Relaxed structures from a DFT study of Os on Ga's site in GaAs (F-43m)

They can include metastable forms and reference structures, such as a clean host or a free molecule. Learned potentials proposed many of the starting structures, and made any amorphous part.

A periodic cell (As128Ga127Os, charge +1), relaxed in DD-r2SCAN (8.6% exact exchange):
256
Lattice="-11.3152 11.3152 11.3152 11.3152 -11.3152 11.3152 11.3152 11.3152 -11.3152" pbc="T T T"
Ga 11.285 8.483 -8.483
Ga 8.482 11.286 -8.482
As 7.068 7.069 -7.068
As 12.729 7.082 -7.081
As 9.897 9.898 -7.06
As 7.081 12.73 -7.081
Ga 5.652 5.653 -5.653
Ga 11.307 5.662 -5.662
Ga 5.661 11.308 -5.662
Ga 8.477 8.478 -5.647
As 7.068 4.241 -4.24
As 12.727 4.249 -4.248
As 4.24 7.069 -4.24
As 9.898 7.07 -4.239
As 7.069 9.899 -4.239
As 4.248 12.728 -4.248
Ga 5.657 2.825 -2.824
Ga 11.313 2.832 -2.831
Ga 16.962 2.837 -2.837
Ga 2.823 5.658 -2.824
Ga 8.483 5.654 -2.825
Ga 14.14 5.661 -2.831
Ga 5.653 8.484 -2.825
Ga 11.313 8.486 -2.825
Ga 2.831 11.314 -2.831
Ga 8.485 11.314 -2.825
Ga 5.66 14.141 -2.831
Ga 2.836 16.963 -2.837
As 1.367 1.369 -1.368
As 7.075 1.414 -1.414
As 12.727 1.416 -1.416
As 18.374 1.417 -1.416
As 4.232 4.234 -1.415
As 9.9 4.243 -1.414
As 15.554 4.245 -1.415
As 1.413 7.076 -1.414
As 7.065 7.067 -1.413
As 12.728 7.072 -1.413
As 4.242 9.902 -1.414
As 9.898 9.899 -1.412
As 1.415 12.728 -1.416
As 7.071 12.729 -1.413
As 4.244 15.555 -1.415
As 1.416 18.375 -1.416
Os -0.001 0 0
Ga 5.666 0 0
Ga 11.314 0 0
Ga 16.962 0 0
Ga 2.831 2.832 0.029
Ga 8.488 2.829 0.002
Ga 14.14 2.829 -0.001
Ga -0.001 5.667 0.001
Ga 5.652 5.653 0.007
Ga 11.314 5.658 0
Ga 2.828 8.49 0.002
Ga 8.482 8.483 0.002
Ga -0.001 11.315 0
Ga 5.656 11.315 0
Ga 2.828 14.141 -0.001
Ga -0.001 16.963 0
As 1.367 -1.368 1.369
As 7.075 -1.414 1.415
As 12.727 -1.416 1.417
As 18.374 -1.417 1.417
As -1.37 1.368 1.369
As 4.254 1.417 1.417
As 9.901 1.416 1.417
As 15.553 1.414 1.415
As 7.074 4.245 1.416
As 12.728 4.243 1.415
As 1.416 4.255 1.417
As -1.415 7.076 1.415
As 4.244 7.076 1.416
As 9.9 7.072 1.414
As 1.415 9.902 1.417
As 7.071 9.901 1.414
As -1.417 12.728 1.417
As 4.242 12.729 1.414
As 1.413 15.554 1.414
As -1.418 18.375 1.417
Ga 5.657 -2.825 2.825
Ga 11.313 -2.832 2.832
Ga 16.962 -2.837 2.837
Ga 2.831 0.029 2.833
Ga 8.488 0.001 2.83
Ga 14.14 -0.001 2.83
Ga 0.028 2.832 2.833
Ga 5.666 2.837 2.838
Ga 11.315 2.832 2.832
Ga 16.971 2.825 2.825
Ga -2.826 5.658 2.825
Ga 2.836 5.667 2.838
Ga 8.489 5.661 2.832
Ga 14.146 5.654 2.826
Ga 0 8.49 2.83
Ga 5.66 8.49 2.832
Ga 11.315 8.486 2.826
Ga -2.833 11.314 2.832
Ga 2.831 11.317 2.832
Ga 8.485 11.317 2.826
Ga -0.003 14.141 2.83
Ga 5.653 14.147 2.826
Ga -2.838 16.963 2.837
Ga 2.823 16.972 2.825
As 7.068 -4.241 4.241
As 12.727 -4.249 4.249
As 4.233 -1.415 4.234
As 9.9 -1.414 4.244
As 15.554 -1.416 4.245
As 7.074 1.416 4.245
As 12.728 1.414 4.244
As -1.416 4.234 4.234
As 4.245 4.246 4.247
As 9.901 4.249 4.249
As 15.56 4.241 4.241
As -4.242 7.069 4.241
As 1.415 7.076 4.245
As 7.073 7.075 4.247
As 12.73 7.07 4.24
As -1.415 9.902 4.244
As 4.247 9.902 4.249
As 9.9 9.901 4.24
As -4.25 12.729 4.249
As 1.413 12.729 4.244
As 7.069 12.731 4.24
As -1.417 15.555 4.245
As 4.239 15.562 4.241
As 1.416 1.417 4.255
Ga 5.652 -5.653 5.654
Ga 11.307 -5.662 5.662
Ga 2.823 -2.824 5.659
Ga 8.483 -2.825 5.654
Ga 14.14 -2.832 5.662
Ga -0.001 0 5.668
Ga 5.652 0.007 5.654
Ga 11.314 0 5.658
Ga -2.826 2.825 5.659
Ga 2.836 2.837 5.668
Ga 8.489 2.831 5.662
Ga 14.146 2.825 5.654
Ga -5.654 5.653 5.654
Ga 0.006 5.653 5.654
Ga 5.661 5.662 5.662
Ga 11.321 5.662 5.662
Ga -2.827 8.484 5.654
Ga 2.83 8.49 5.662
Ga 8.489 8.491 5.657
Ga -5.663 11.308 5.662
Ga -0.001 11.315 5.658
Ga 5.661 11.322 5.662
Ga -2.833 14.141 5.662
Ga 2.824 14.147 5.654
As 7.068 -7.069 7.069
As 12.729 -7.082 7.082
As 4.239 -4.241 7.069
As 9.898 -4.24 7.071
As 1.413 -1.414 7.077
As 7.065 -1.413 7.067
As 12.728 -1.414 7.072
As -1.415 1.414 7.077
As 4.244 1.416 7.076
As 9.9 1.414 7.072
As -4.242 4.241 7.069
As 1.415 4.245 7.076
As 7.073 4.246 7.075
As 12.73 4.24 7.071
As -7.07 7.069 7.069
As -1.414 7.067 7.067
As 4.245 7.074 7.075
As 9.899 7.081 7.082
As -4.241 9.899 7.071
As 1.412 9.901 7.072
As 7.08 9.9 7.082
As -7.083 12.73 7.082
As -1.415 12.729 7.072
As 4.238 12.731 7.071
Ga 11.285 -8.483 8.483
Ga 8.477 -5.648 8.479
Ga 5.653 -2.825 8.484
Ga 11.313 -2.826 8.486
Ga 2.828 0.001 8.49
Ga 8.482 0.001 8.484
Ga 0 2.829 8.49
Ga 5.66 2.831 8.49
Ga 11.315 2.826 8.486
Ga -2.827 5.654 8.484
Ga 2.83 5.661 8.49
Ga 8.489 5.657 8.491
Ga -5.649 8.478 8.479
Ga 0 8.483 8.484
Ga 5.656 8.491 8.491
Ga 11.343 8.483 8.483
Ga -8.484 11.286 8.483
Ga -2.827 11.314 8.486
Ga 2.824 11.317 8.486
Ga 8.482 11.344 8.483
As 9.897 -7.06 9.899
As 7.069 -4.24 9.9
As 4.242 -1.414 9.902
As 9.898 -1.413 9.899
As 1.415 1.416 9.903
As 7.071 1.414 9.902
As -1.415 4.243 9.902
As 4.247 4.249 9.902
As 9.9 4.239 9.901
As -4.241 7.07 9.9
As 1.412 7.072 9.902
As 7.08 7.081 9.9
As -7.061 9.899 9.899
As -1.414 9.899 9.899
As 4.238 9.901 9.901
As 9.946 9.947 9.947
Ga 8.482 -8.483 11.287
Ga 5.661 -5.662 11.309
Ga 2.831 -2.832 11.314
Ga 8.485 -2.826 11.314
Ga -0.001 0 11.316
Ga 5.656 0 11.316
Ga -2.833 2.832 11.314
Ga 2.831 2.832 11.317
Ga 8.485 2.826 11.317
Ga -5.663 5.662 11.309
Ga -0.001 5.658 11.316
Ga 5.661 5.662 11.323
Ga -8.484 8.483 11.287
Ga -2.827 8.486 11.314
Ga 2.825 8.486 11.317
Ga 8.482 8.483 11.344
As 7.081 -7.082 12.731
As 4.248 -4.249 12.729
As 1.415 -1.416 12.728
As 7.071 -1.414 12.73
As -1.417 1.416 12.729
As 4.242 1.414 12.729
As -4.25 4.249 12.729
As 1.413 4.243 12.729
As 7.069 4.24 12.731
As -7.083 7.082 12.731
As -1.415 7.072 12.73
As 4.238 7.07 12.731
Ga 5.66 -2.832 14.141
Ga 2.828 -0.002 14.141
Ga -0.003 2.829 14.141
Ga 5.653 2.825 14.147
Ga -2.833 5.661 14.141
Ga 2.824 5.654 14.147
As 4.244 -1.416 15.555
As 1.413 1.414 15.555
As -1.417 4.245 15.555
As 4.239 4.241 15.562
Ga 2.836 -2.837 16.963
Ga -0.001 0 16.964
Ga -2.838 2.837 16.963
Ga 2.823 2.825 16.972
As 1.416 -1.417 18.376
As -1.418 1.417 18.376

A periodic cell (As128Ga127Os, net moment 1 μB), relaxed in DD-r2SCAN (8.6% exact exchange):
256
Lattice="-11.3152 11.3152 11.3152 11.3152 -11.3152 11.3152 11.3152 11.3152 -11.3152" pbc="T T T"
Ga 11.323 8.512 -8.488
Ga 8.503 11.301 -8.503
As 7.07 7.075 -7.071
As 12.733 7.083 -7.075
As 9.901 9.901 -7.064
As 7.087 12.726 -7.087
Ga 5.656 5.657 -5.657
Ga 11.313 5.666 -5.661
Ga 8.484 8.486 -5.654
Ga 5.665 11.313 -5.665
As 7.068 4.241 -4.242
As 12.727 4.249 -4.246
As 4.239 7.065 -4.24
As 9.898 7.072 -4.241
As 7.069 9.9 -4.241
As 4.248 12.73 -4.248
Ga 5.654 2.826 -2.825
Ga 11.314 2.831 -2.832
Ga 16.963 2.832 -2.833
Ga 2.825 5.647 -2.825
Ga 8.483 5.656 -2.828
Ga 14.142 5.658 -2.826
Ga 5.653 8.483 -2.827
Ga 11.314 8.487 -2.827
Ga 2.83 11.316 -2.831
Ga 8.483 11.316 -2.827
Ga 5.655 14.148 -2.83
Ga 2.823 16.989 -2.824
As 7.074 1.413 -1.414
As 12.727 1.415 -1.416
As 4.229 4.224 -1.409
As 9.901 4.243 -1.414
As 15.554 4.243 -1.413
As 1.412 7.065 -1.413
As 7.065 7.066 -1.413
As 12.729 7.073 -1.413
As 4.24 9.9 -1.414
As 9.897 9.9 -1.413
As 1.415 12.732 -1.416
As 7.068 12.732 -1.414
As 4.239 15.567 -1.416
As 1.408 18.412 -1.409
As 1.34 1.339 -1.34
Ga 5.661 0.001 0.004
Ga 11.315 -0.001 0
Ga 2.813 2.796 0.012
Ga 8.487 2.827 -0.001
Ga 14.142 2.827 0.001
Ga 19.817 2.796 -0.012
Ga -0.001 5.645 0
Ga 5.648 5.647 0.001
Ga 16.981 5.647 0
Ga 11.315 5.658 0
Ga 2.825 8.483 -0.002
Ga 8.481 8.484 0
Ga -0.001 11.317 0
Ga 5.653 11.316 -0.001
Ga 2.826 14.15 -0.002
Ga -0.001 16.988 0
Os -0.001 22.537 0
As -1.341 1.339 1.341
As 7.076 -1.415 1.417
As 12.728 -1.415 1.418
As 18.378 -1.414 1.413
As 1.442 -1.331 1.443
As 4.255 1.413 1.427
As 9.902 1.415 1.416
As 15.556 1.413 1.415
As 1.416 4.234 1.417
As 7.075 4.243 1.414
As 12.728 4.243 1.415
As 18.401 4.224 1.41
As -1.414 7.065 1.413
As 4.24 7.068 1.412
As 9.9 7.073 1.413
As 1.409 9.898 1.41
As 7.068 9.901 1.412
As -1.416 12.732 1.416
As 4.238 12.733 1.411
As 1.412 15.566 1.412
As -1.41 18.412 1.409
Ga 5.666 -2.829 2.835
Ga 11.315 -2.832 2.833
Ga 16.969 -2.829 2.831
Ga 8.489 0 2.832
Ga 14.142 0.001 2.831
Ga 0.011 2.796 2.814
Ga 5.666 2.832 2.834
Ga 11.315 2.831 2.832
Ga 16.975 2.826 2.826
Ga -2.826 5.647 2.826
Ga 2.828 5.653 2.829
Ga 8.487 5.658 2.827
Ga 14.146 5.656 2.828
Ga -0.003 8.483 2.826
Ga 5.653 8.485 2.824
Ga 11.315 8.487 2.827
Ga -2.832 11.316 2.831
Ga 2.819 11.317 2.82
Ga 8.482 11.315 2.826
Ga 5.653 14.148 2.824
Ga -0.002 14.15 2.827
Ga -2.824 16.989 2.824
Ga 2.828 16.978 2.829
Ga 2.883 0.01 2.883
As 7.077 -4.246 4.246
As 12.728 -4.25 4.25
As 9.903 -1.415 4.247
As 15.555 -1.415 4.246
As 7.079 1.416 4.25
As 12.729 1.417 4.247
As -1.41 4.224 4.229
As 4.244 4.242 4.245
As 9.902 4.249 4.247
As 15.561 4.241 4.242
As -4.24 7.065 4.24
As 1.412 7.068 4.24
As 7.069 7.069 4.238
As 12.731 7.072 4.241
As -1.415 9.9 4.241
As 4.228 9.898 4.228
As 9.898 9.9 4.239
As -4.249 12.73 4.249
As 1.41 12.733 4.239
As 7.065 12.731 4.236
As -1.417 15.567 4.24
As 4.241 15.562 4.242
As 4.277 -1.423 4.278
As 1.426 1.413 4.256
Ga 0 5.647 5.649
Ga 8.48 8.486 5.649
Ga 5.635 11.318 5.635
Ga 8.481 14.147 5.648
Ga 5.657 -5.657 5.658
Ga 11.314 -5.669 5.667
Ga 2.834 -2.829 5.667
Ga 8.491 -2.831 5.661
Ga 14.142 -2.832 5.662
Ga 0.004 0.001 5.662
Ga 5.679 0.003 5.68
Ga 11.316 0.001 5.661
Ga -2.826 2.826 5.655
Ga 2.833 2.832 5.667
Ga 8.491 2.832 5.662
Ga 14.144 2.833 5.66
Ga -5.657 5.657 5.657
Ga 5.657 5.658 5.658
Ga 11.316 5.665 5.661
Ga -2.828 8.483 5.654
Ga 2.823 8.485 5.654
Ga -5.666 11.313 5.666
Ga -0.002 11.316 5.654
Ga 11.31 11.316 5.653
Ga -2.83 14.148 5.656
Ga 2.823 14.148 5.654
As 7.036 9.892 7.037
As 4.245 -4.246 7.078
As 9.902 -4.247 7.075
As 1.416 -1.415 7.077
As 7.086 -1.417 7.087
As 12.729 -1.415 7.075
As -1.415 1.413 7.074
As 4.249 1.416 7.079
As 9.904 1.418 7.077
As -4.242 4.241 7.069
As 1.413 4.243 7.076
As 7.073 4.246 7.074
As 12.731 4.251 7.076
As -7.071 7.075 7.071
As -1.414 7.066 7.066
As 4.237 7.069 7.069
As 9.896 7.083 7.075
As -4.242 9.9 7.07
As 1.411 9.901 7.069
As -7.088 12.726 7.087
As -1.415 12.732 7.069
As 4.235 12.731 7.066
As 9.888 12.728 7.059
As 7.07 15.557 7.07
Ga 8.431 11.325 8.432
Ga 8.486 -5.663 8.487
Ga 5.661 -2.831 8.491
Ga 11.317 -2.833 8.489
Ga 2.832 0 8.49
Ga 8.495 0.002 8.496
Ga -0.001 2.827 8.488
Ga 5.661 2.832 8.491
Ga 11.316 2.835 8.489
Ga -2.828 5.656 8.484
Ga 2.826 5.658 8.488
Ga 8.486 5.662 8.487
Ga -5.655 8.486 8.485
Ga -0.001 8.484 8.482
Ga 5.648 8.486 8.481
Ga 11.306 8.511 8.488
Ga -8.504 11.301 8.504
Ga -2.828 11.316 8.484
Ga 2.825 11.315 8.483
As 9.898 -7.081 9.899
As 7.074 -4.247 9.903
As 4.246 -1.415 9.904
As 9.905 -1.417 9.905
As 1.416 1.415 9.902
As 7.076 1.418 9.905
As -1.415 4.243 9.901
As 4.246 4.249 9.903
As 9.902 4.251 9.903
As -4.241 7.072 9.899
As 1.412 7.073 9.901
As 7.074 7.083 9.897
As -7.064 9.901 9.902
As -1.414 9.9 9.898
As 4.238 9.9 9.899
As 9.871 9.983 9.872
As 7.059 12.728 9.889
Ga 2.833 -2.832 11.316
Ga 8.488 -2.833 11.317
Ga -0.001 -0.001 11.315
Ga 5.661 0.001 11.317
Ga -2.832 2.831 11.315
Ga 2.831 2.831 11.316
Ga 8.488 2.835 11.317
Ga -5.662 5.666 11.314
Ga -0.001 5.658 11.315
Ga 5.661 5.665 11.317
Ga -8.489 8.512 11.323
Ga -2.827 8.487 11.315
Ga 2.826 8.487 11.316
Ga 8.488 8.511 11.307
Ga 5.653 11.316 11.311
As 4.249 -4.25 12.729
As 1.417 -1.415 12.729
As 7.074 -1.415 12.73
As -1.417 1.415 12.728
As 4.246 1.417 12.73
As -4.247 4.249 12.728
As 1.414 4.243 12.729
As 7.075 4.251 12.731
As -7.076 7.083 12.734
As -1.413 7.073 12.73
As 4.24 7.072 12.731
Ga 5.661 -2.832 14.143
Ga 2.831 0.001 14.143
Ga 0 2.827 14.142
Ga 5.659 2.833 14.145
Ga -2.827 5.658 14.143
Ga 2.827 5.656 14.147
As 4.245 -1.415 15.556
As 1.414 1.413 15.556
As -1.414 4.243 15.555
As 4.241 4.241 15.562
Ga 2.83 -2.829 16.969
Ga 2.825 2.826 16.976
As 1.413 -1.414 18.379
As 1.409 4.224 18.402
Ga -0.013 2.796 19.817

A periodic cell (As128Ga127Os, charge -1, net moment 2 μB), relaxed in DD-r2SCAN (8.6% exact exchange):
256
Lattice="-11.3152 11.3152 11.3152 11.3152 -11.3152 11.3152 11.3152 11.3152 -11.3152" pbc="T T T"
Ga 11.315 8.486 -8.485
Ga 8.482 11.317 -8.482
As 12.729 7.071 -7.07
As 9.899 9.9 -7.07
Ga 5.659 5.658 -5.653
Ga 11.316 5.657 -5.652
Ga 8.485 8.485 -5.653
Ga 8.482 14.14 -5.659
As 7.074 4.244 -4.237
As 12.729 4.243 -4.238
As 9.899 7.069 -4.237
As 7.067 9.902 -4.244
As 12.729 9.898 -4.24
As 9.899 12.727 -4.242
As 7.069 15.555 -4.246
Ga 5.665 2.825 -2.821
Ga 11.318 2.825 -2.816
Ga 8.496 5.647 -2.813
Ga 2.833 5.658 -2.827
Ga 14.15 5.66 -2.829
Ga 5.66 8.483 -2.825
Ga 11.319 8.479 -2.821
Ga 8.485 11.311 -2.827
Ga 5.646 14.139 -2.84
As 1.416 1.415 -1.413
As 7.08 1.41 -1.406
As 12.729 1.415 -1.402
As 18.387 1.416 -1.415
As 4.248 4.244 -1.411
As 9.907 4.236 -1.397
As 15.578 4.249 -1.432
As 7.075 7.068 -1.41
As 12.733 7.064 -1.406
As 4.242 9.902 -1.418
As 9.899 9.895 -1.411
As 7.067 12.728 -1.419
As 4.24 15.555 -1.417
As 1.412 18.388 -1.414
Ga -0.001 0.005 0.006
Ga 16.968 0.006 0.005
Ga 2.833 2.828 0.001
Ga 8.515 2.799 0.03
Ga 14.151 2.852 -0.007
Ga 5.672 5.647 0.01
Ga 11.345 5.628 0.03
Ga 0.002 5.66 -0.002
Ga 2.833 8.485 0
Ga 8.496 8.471 0.01
Ga 0.003 11.317 -0.003
Ga 5.659 11.311 0
Ga 11.316 11.31 0.001
Ga 2.827 14.14 -0.003
Ga 8.484 14.141 -0.002
Ga 5.653 16.967 -0.003
Ga 2.826 19.799 0
As 1.414 -1.414 1.416
As 18.384 -1.412 1.418
As -1.417 1.417 1.418
As 4.247 1.415 1.415
As 15.553 1.419 1.407
As 1.416 4.244 1.414
As 7.088 4.236 1.422
As -1.414 7.072 1.414
As 4.248 7.069 1.414
As 9.907 7.055 1.422
As 1.416 9.9 1.414
As 7.074 9.895 1.414
As 12.729 9.896 1.415
As -1.412 12.732 1.413
As 4.243 12.727 1.414
As 9.899 12.727 1.414
As 1.411 15.555 1.413
As -1.415 18.387 1.416
As 4.234 18.377 1.413
As 9.942 1.39 1.457
As 12.753 4.201 1.457
Ga 11.312 -2.817 2.827
Ga 16.961 -2.818 2.834
Ga 2.832 0.001 2.828
Ga 8.479 -0.007 2.805
Ga 14.106 0.038 2.828
Ga 0.001 2.829 2.829
Ga 5.67 2.825 2.832
Ga 16.96 2.831 2.827
Os 11.273 2.87 2.788
Ga 2.833 5.657 2.83
Ga 14.151 5.664 2.805
Ga 0.001 8.486 2.829
Ga 5.665 8.479 2.833
Ga 11.318 8.473 2.832
Ga -2.824 11.32 2.829
Ga 2.83 11.313 2.83
Ga 8.487 11.31 2.83
Ga -0.001 14.144 2.83
Ga 5.657 14.142 2.829
Ga -2.832 16.975 2.832
Ga 2.823 16.967 2.829
Ga 8.515 5.628 2.859
As 7.071 -4.243 4.242
As 12.728 -4.237 4.242
As 18.382 -4.239 4.244
As 4.245 -1.414 4.243
As 9.892 -1.41 4.239
As 15.54 -1.396 4.236
As 1.416 1.414 4.244
As 7.083 1.415 4.243
As 18.381 1.416 4.242
As 12.642 1.502 4.156
As -1.417 4.24 4.241
As 4.247 4.243 4.243
As 15.553 4.251 4.239
As -4.244 7.072 4.242
As 1.415 7.071 4.243
As 7.08 7.064 4.248
As 12.729 7.06 4.243
As -1.413 9.902 4.244
As 4.246 9.898 4.243
As 9.901 9.896 4.243
As -4.243 12.73 4.245
As 1.414 12.729 4.245
As 7.072 12.728 4.243
As -1.416 15.559 4.246
As 4.242 15.557 4.244
As 9.943 4.201 4.268
Ga 11.313 0.038 5.62
Ga 14.106 2.83 5.62
Ga 5.66 -5.657 5.655
Ga 11.319 -5.654 5.656
Ga 2.83 -2.826 5.656
Ga 8.491 -2.824 5.652
Ga 14.142 -2.819 5.656
Ga 0.001 -0.002 5.66
Ga 5.666 0.008 5.65
Ga 16.963 0.002 5.656
Ga 2.832 2.83 5.657
Ga 8.479 2.852 5.665
Ga -0.001 5.652 5.653
Ga 5.657 5.66 5.665
Ga 11.291 5.664 5.665
Ga 16.968 5.653 5.652
Ga -2.83 8.484 5.655
Ga 2.826 8.489 5.66
Ga 8.484 8.487 5.665
Ga 14.136 8.477 5.65
Ga -0.002 11.316 5.662
Ga 5.654 11.317 5.66
Ga 11.314 11.311 5.657
Ga -2.828 14.143 5.663
Ga 2.827 14.145 5.662
As 12.731 -7.071 7.073
As 4.245 -4.24 7.069
As 9.904 -4.24 7.069
As 15.557 -4.239 7.071
As 7.074 -1.411 7.069
As 12.722 -1.396 7.054
As 4.245 1.415 7.072
As 9.892 1.419 7.068
As 15.54 1.422 7.054
As 1.414 4.242 7.071
As 7.054 4.249 7.092
As 12.724 4.251 7.068
As -1.416 7.062 7.064
As 4.239 7.075 7.075
As 9.894 7.089 7.092
As 15.555 7.069 7.069
As -4.247 9.898 7.069
As 1.413 9.901 7.074
As 7.068 9.904 7.075
As 12.728 9.899 7.072
As -7.069 12.73 7.075
As -1.415 12.73 7.077
As 4.242 12.73 7.074
Ga 11.316 -8.486 8.487
Ga 8.492 -5.655 8.483
Ga 5.661 -2.824 8.482
Ga 11.32 -2.818 8.475
Ga 2.83 0.002 8.484
Ga 8.491 0.006 8.482
Ga 14.142 0.002 8.477
Ga -0.001 2.827 8.487
Ga 5.648 2.833 8.497
Ga 11.312 2.831 8.474
Ga -2.832 5.652 8.483
Ga 2.826 5.658 8.489
Ga 8.478 5.665 8.492
Ga 14.138 5.653 8.482
Ga -5.663 8.482 8.482
Ga -0.005 8.476 8.477
Ga 5.652 8.491 8.491
Ga 11.31 8.496 8.497
Ga -2.832 11.308 8.486
Ga 2.821 11.323 8.496
Ga 8.485 11.318 8.489
Ga 5.667 14.149 8.477
As 9.902 -7.072 9.901
As 7.079 -4.238 9.896
As 12.73 -4.239 9.896
As 4.245 -1.411 9.898
As 9.904 -1.412 9.898
As 1.413 1.413 9.902
As 7.071 1.416 9.901
As 12.728 1.416 9.895
As -1.415 4.242 9.901
As 4.234 4.245 9.911
As 9.899 4.245 9.898
As -4.249 7.064 9.896
As 1.412 7.072 9.901
As 7.066 7.077 9.909
As -7.076 9.898 9.898
As -1.421 9.881 9.884
As 4.239 9.904 9.904
As 9.899 9.909 9.911
Ga 8.483 -8.484 11.316
Ga 5.662 -5.65 11.308
Ga 2.835 -2.829 11.313
Ga 8.492 -2.825 11.312
Ga 5.659 0.002 11.315
Ga 2.823 2.829 11.321
Ga 8.486 2.831 11.313
Ga -0.003 5.66 11.316
Ga 5.653 5.661 11.321
Ga 11.312 5.657 11.313
Ga -2.837 8.481 11.308
Ga 2.822 8.491 11.32
Ga 8.483 8.49 11.321
Ga -5.658 11.308 11.313
Ga -0.024 11.308 11.309
As 7.069 -7.07 12.728
As 4.262 -4.226 12.724
As 7.081 -1.406 12.728
As 4.242 1.414 12.731
As -4.244 4.242 12.729
As 1.411 4.245 12.733
As 7.071 4.244 12.731
As -1.417 7.075 12.728
As 4.24 7.075 12.733
As -4.261 9.881 12.724
As 1.409 9.906 12.722
Ga 8.483 -5.658 14.142
Ga 5.667 -2.819 14.14
Ga 2.827 -0.004 14.143
Ga -0.001 2.828 14.144
Ga 5.657 2.829 14.146
Ga -2.829 5.66 14.142
Ga 2.826 5.661 14.148
Ga -5.668 8.476 14.14
As 4.242 -1.417 15.558
As 1.414 1.413 15.559
As -1.412 4.245 15.556
As 4.243 4.244 15.561
Ga 5.654 -0.002 16.971
Ga -2.824 2.829 16.968
Ga 2.83 2.828 16.975
As -1.413 1.414 18.387
As -4.234 4.245 18.379
Ga 2.826 -0.002 19.799
